Computed values

Q: What does r²SCAN with half a core hole give for an O atom (neighbours Ga at 1.84 Å (which has 5 O), Zn at 1.99 Å (5 O), Zn at 2.06 Å (5 O), In at 2.11 Å (5 O)) in non-crystalline In–Ga–Zn oxide with [In]:[Ga]:[Zn] = 5:1:6 (quenched structure 5, no defects, broadening of 1 eV, energy axis shifted so the ZnO peak matches experiment) (remark: such values missed their lab check; a learned potential made the glass)?
A: The onset of the O K-edge absorption (where the cross-section reaches 0.25 Mb) is 532.12 eV, the centroid of the O K-edge absorption (over 528 to 548 eV) is 539.25 eV, the peak energy of the O K-edge absorption (1st of 3 peaks) is 536.0 eV, the peak energy of the O K-edge absorption (2nd of 3 peaks) is 540.2 eV and the peak energy of the O K-edge absorption (3rd of 3 peaks) is 542.5 eV.

Q: What does DFT (r2SCAN) give for substitutional sulfur on the nitrogen site next to substitutional carbon on the nitrogen site in BN [F-43m] (in the q = 0 charge state)?
A: The Bader charge of B (one atom 1.0 Å from the defect's centre) is 2.02 e, the Bader charge of B (mean over 2 atoms 2.0 Å from the defect's centre) is 2.09 e, the Bader charge of B (mean over 2 atoms 2.2 Å from the defect's centre) is 2.13 e, the Bader charge of B (one atom 2.7 Å from the defect's centre) is 2.10 e, the Bader charge of N (mean over 2 atoms 2.9 Å from the defect's centre) is -2.20 e and the Bader charge of B (one atom 2.9 Å from the defect's centre) is 2.12 e.

Q: What does optB88-vdW//rev-vdW-DF2 give for the reaction Al(iPr-amd)(CH3)* → Al(CH3)* + iPr-amd* on Co(0001) (iPr-amd: N,N'-diisopropylacetamidinate) (remark: this method puts whole depositions too far uphill)?
A: The reaction energy (each species adsorbed separately) is 0.31 eV.

Q: What does DFT-PBEsol give for the band of the wag of NH2 bonded to Al and Hf (mixed with the bend of NH bonded to three Al; one mode per cell) at the reacting site after the step N-H* + N-Hf(NH2)3* → (N)2Hf(NH2)2* + NH3 (earlier: HfCl4 binds at N-H and loses Cl as HCl, then NH3 replaces the grafted group's Cl with NH2, releasing HCl (three times)) on NH2/H-terminated AlN(10-10) (one NH2 on each surface Al, one H on each surface N) (computational cell 0.9 nm² in area) (remark: the product may have lower forms)?
A: The harmonic wavenumber is 877 cm-1.